strontium nitride iodide (Sr2NI) in R-3m
functional: HSE06@PBE
calculated min. direct gap: 2.906 eV